First-principles data

| crystal | symmetry | theory | result |
|---|---|---|---|
| BaSrPdIn | #160 | r2SCAN+rVV10 | energy per unit area required to peel a layer from the bulk 31.1 meV Å⁻²; exfoliation energy 149 meV atom⁻¹; interlayer binding energy for an energetically more favourable stacking 31.6 meV Å⁻²; single-layer electronic density of states at the Fermi energy 0.78 per eV per atom; electrostatic potential step across the monolayer 0.03 eV |
| Cu2ZrS3 | P21/m | r2SCAN+rVV10 | energy per unit area required to peel a layer from the bulk 19.4 meV Å⁻²; exfoliation energy 65 meV atom⁻¹; monolayer ionization potential 5.45 eV; depth of the monolayer conduction band minimum below the vacuum level 4.64 eV |
| ordered Mg0.5Zn0.5F2 | #12 | r2SCAN+rVV10 | energy per unit area required to peel a layer from the bulk 14.0 meV Å⁻²; exfoliation energy 38 meV atom⁻¹; interlayer binding energy for an energetically more favourable stacking 18.7 meV Å⁻²; monolayer ionization potential 9.33 eV |
| TiTeS | #156 | r2SCAN+rVV10 | energy per unit area required to peel a layer from the bulk 20.6 meV Å⁻²; exfoliation energy 77 meV atom⁻¹; single-layer electronic density of states at the Fermi energy 0.31 per eV per atom; electrostatic potential step across the monolayer 0.33 eV; out-of-plane distance between a layer's outermost nuclei 3.07 Å |
| Ag2VSe4 | #111 | r2SCAN+rVV10 | energy per unit area required to peel a layer from the bulk 19.3 meV Å⁻²; exfoliation energy 96 meV atom⁻¹; interlayer binding energy for an energetically more favourable stacking 22.0 meV Å⁻²; single-layer electronic density of states at the Fermi energy 0.70 per eV per atom; single-layer work function Φ 5.83 eV |
| CoPd2Te6 | #12 | r2SCAN+rVV10 | energy per unit area required to peel a layer from the bulk 37.5 meV Å⁻²; exfoliation energy 170 meV atom⁻¹; single-layer electronic density of states at the Fermi energy 0.22 per eV per atom; single-layer work function Φ 4.99 eV; out-of-plane distance between a layer's outermost nuclei 2.97 Å |
| AuRhF6 | #12 | r2SCAN+rVV10 | energy per unit area required to peel a layer from the bulk 25.2 meV Å⁻²; exfoliation energy 82 meV atom⁻¹; monolayer ionization potential 8.09 eV |
| BiHgO2Br | #11 | r2SCAN+rVV10 | energy per unit area required to peel a layer from the bulk 37.6 meV Å⁻²; exfoliation energy 121 meV atom⁻¹; interlayer binding energy without relaxation of the isolated layer 48.8 meV Å⁻²; monolayer ionization potential 6.74 eV |
| LiCSO3F3 | P21/c | r2SCAN+rVV10 | energy per unit area required to peel a layer from the bulk 10.1 meV Å⁻²; exfoliation energy 13 meV atom⁻¹; monolayer ionization potential 8.21 eV; depth of the monolayer conduction band minimum below the vacuum level 0.81 eV |
| Ga2TaNb2S6 | #155 | r2SCAN+rVV10 | energy per unit area required to peel a layer from the bulk 22.9 meV Å⁻²; exfoliation energy 60 meV atom⁻¹; single-layer electronic density of states at the Fermi energy 0.23 per eV per atom; single-layer work function Φ 4.69 eV; out-of-plane distance between a layer's outermost nuclei 6.63 Å |
| Pd(NO3)2 | #14 | r2SCAN+rVV10 | energy per unit area required to peel a layer from the bulk 21.4 meV Å⁻²; exfoliation energy 57 meV atom⁻¹; monolayer ionization potential 7.27 eV; depth of the monolayer conduction band minimum below the vacuum level 5.31 eV; out-of-plane distance between a layer's outermost nuclei 4.35 Å |
| CrV2S6 | #13 | r2SCAN+rVV10 | energy per unit area required to peel a layer from the bulk 21.1 meV Å⁻²; exfoliation energy 65 meV atom⁻¹; monolayer ionization potential 6.00 eV; depth of the monolayer conduction band minimum below the vacuum level 5.63 eV; out-of-plane distance between a layer's outermost nuclei 2.89 Å |
| AgCSO3F3 | #148 | r2SCAN+rVV10 | energy per unit area required to peel a layer from the bulk 9.3 meV Å⁻²; exfoliation energy 12 meV atom⁻¹; monolayer ionization potential 6.86 eV; depth of the monolayer conduction band minimum below the vacuum level 3.53 eV |
| C6H14Ge3N2O6 | #18 | r2SCAN+rVV10 | energy per unit area required to peel a layer from the bulk 12.0 meV Å⁻²; exfoliation energy 8 meV atom⁻¹; monolayer ionization potential 4.76 eV; depth of the monolayer conduction band minimum below the vacuum level 0.43 eV |
| ScPTe | #59 | r2SCAN+rVV10 | energy per unit area required to peel a layer from the bulk 23.8 meV Å⁻²; exfoliation energy 52 meV atom⁻¹; single-layer electronic density of states at the Fermi energy 0.33 per eV per atom; single-layer work function Φ 5.42 eV; out-of-plane distance between a layer's outermost nuclei 7.05 Å |
| HfTiS4 | C2/m | r2SCAN+rVV10 | energy per unit area required to peel a layer from the bulk 19.5 meV Å⁻²; exfoliation energy 70 meV atom⁻¹; monolayer ionization potential 6.41 eV; depth of the monolayer conduction band minimum below the vacuum level 5.70 eV |